Calculated properties

Rb4Ca3Cl10 in I4/mmm / r²SCAN+rVV10 (remark: has imaginary modes) / most imaginary phonon frequency -54 cm^-1 / maximum phonon frequency 344 cm^-1 / highest long-wavelength LO phonon frequency ω<sub>LO</sub> 344 cm^-1
BaSi2S5 in Fd-3m / r²SCAN+rVV10 (remark: has imaginary modes) / most imaginary phonon frequency -29 cm^-1 / maximum phonon frequency 617 cm^-1
n = 2 Ruddlesden–Popper Ba<sub>3</sub>Hf<sub>2</sub>S<sub>7</sub> / r²SCAN+rVV10 (remark: has imaginary modes) / most imaginary phonon frequency -56 cm^-1 / maximum phonon frequency 468 cm^-1 / highest long-wavelength LO phonon frequency ω<sub>LO</sub> 421 cm^-1
BaYGa<sub>3</sub>O<sub>7</sub> in Cmm2 / r2SCAN (remark: has imaginary modes) / most imaginary phonon frequency -63 cm^-1 / maximum phonon frequency 828 cm^-1 / highest long-wavelength LO phonon frequency ω<sub>LO</sub> 828 cm^-1
trigonal BiF<sub>3</sub> / r2SCAN (remark: has imaginary modes) / most imaginary phonon frequency -81 cm^-1 / maximum phonon frequency 448 cm^-1
BaSrHfS4 in I4mm / r²SCAN+rVV10 (remark: has imaginary modes) / most imaginary phonon frequency -72 cm^-1 / maximum phonon frequency 486 cm^-1 / highest long-wavelength LO phonon frequency ω<sub>LO</sub> 443 cm^-1
Ba<sub>2</sub>Ca<sub>2</sub>Sb<sub>2</sub>S in I4/mmm / r²SCAN+rVV10 (remark: has imaginary modes) / most imaginary phonon frequency -46 cm^-1 / maximum phonon frequency 406 cm^-1 / highest long-wavelength LO phonon frequency ω<sub>LO</sub> 406 cm^-1
Ca<sub>3</sub>P<sub>6</sub>O<sub>6</sub>N<sub>8</sub> in P-3 / r2SCAN (remark: has imaginary modes) / most imaginary phonon frequency -21 cm^-1 / maximum phonon frequency 1281 cm^-1 / highest long-wavelength LO phonon frequency ω<sub>LO</sub> 1281 cm^-1
CaSn2P2 in P63/mmc / r²SCAN+rVV10 (remark: has imaginary modes) / most imaginary phonon frequency -13 cm^-1 / maximum phonon frequency 333 cm^-1
Ho(C<sub>2</sub>O<sub>4</sub>)F·4H<sub>2</sub>O in C2/c / r²SCAN+rVV10 (remark: has imaginary modes) / most imaginary phonon frequency -79 cm^-1 / maximum phonon frequency 3679 cm^-1 / highest long-wavelength LO phonon frequency ω<sub>LO</sub> 3679 cm^-1
Ag3Sc(AsO4)2 in C2/m / r2SCAN (remark: has imaginary modes) / most imaginary phonon frequency -66 cm^-1 / maximum phonon frequency 892 cm^-1 / highest long-wavelength LO phonon frequency ω<sub>LO</sub> 889 cm^-1
LaGaO<sub>3</sub> in I4/mcm / r2SCAN (remark: has imaginary modes) / most imaginary phonon frequency -94 cm^-1 / maximum phonon frequency 731 cm^-1
Ba<sub>2</sub>SrHf<sub>2</sub>O<sub>7</sub> in I4/mmm / r2SCAN (remark: has imaginary modes) / most imaginary phonon frequency -96 cm^-1 / maximum phonon frequency 834 cm^-1 / highest long-wavelength LO phonon frequency ω<sub>LO</sub> 771 cm^-1
Y5As2O10Br in C2/m / r2SCAN (remark: has imaginary modes) / most imaginary phonon frequency -21 cm^-1 / maximum phonon frequency 792 cm^-1 / highest long-wavelength LO phonon frequency ω<sub>LO</sub> 792 cm^-1
LiTaO<sub>3</sub> in P4mm / r2SCAN (remark: has imaginary modes) / most imaginary phonon frequency -83 cm^-1 / maximum phonon frequency 986 cm^-1 / highest long-wavelength LO phonon frequency ω<sub>LO</sub> 927 cm^-1
BaVN<sub>3</sub> in Cmcm / r2SCAN (remark: has imaginary modes) / most imaginary phonon frequency -377 cm^-1
Pb3Zn3V2TeO14 in P321 / r2SCAN (remark: has imaginary modes) / most imaginary phonon frequency -14 cm^-1 / maximum phonon frequency 907 cm^-1 / highest long-wavelength LO phonon frequency ω<sub>LO</sub> 900 cm^-1
K2CeCl6 in C2/m / r²SCAN+rVV10 (remark: has imaginary modes) / most imaginary phonon frequency -43 cm^-1 / maximum phonon frequency 316 cm^-1 / highest long-wavelength LO phonon frequency ω<sub>LO</sub> 316 cm^-1
PdAu<sub>2</sub>F<sub>8</sub> in C2/m / r²SCAN+rVV10 (remark: has imaginary modes) / most imaginary phonon frequency -102 cm^-1 / maximum phonon frequency 576 cm^-1 / highest long-wavelength LO phonon frequency ω<sub>LO</sub> 576 cm^-1
BiFe(AsO4)2 in I-4m2 / r²SCAN+U (remark: has imaginary modes) / most imaginary phonon frequency -52 cm^-1 / maximum phonon frequency 932 cm^-1 / highest long-wavelength LO phonon frequency ω<sub>LO</sub> 927 cm^-1
BaFe<sub>2</sub>S<sub>3</sub> in Pm / r2SCAN (remark: has imaginary modes) / most imaginary phonon frequency -14 cm^-1 / maximum phonon frequency 401 cm^-1 / highest long-wavelength LO phonon frequency ω<sub>LO</sub> 398 cm^-1
Zn<sub>4</sub>In<sub>2</sub>O<sub>7</sub> in P6<sub>3</sub>/mmc / r2SCAN (remark: has imaginary modes) / most imaginary phonon frequency -89 cm^-1 / maximum phonon frequency 783 cm^-1 / highest long-wavelength LO phonon frequency ω<sub>LO</sub> 759 cm^-1
BiZrSi2O8 in I-4m2 / r2SCAN (remark: has imaginary modes) / most imaginary phonon frequency -223 cm^-1
Ti2O3 in P-1 / r²SCAN+U (remark: has imaginary modes) / most imaginary phonon frequency -450 cm^-1 / maximum phonon frequency 708 cm^-1 / highest long-wavelength LO phonon frequency ω<sub>LO</sub> 708 cm^-1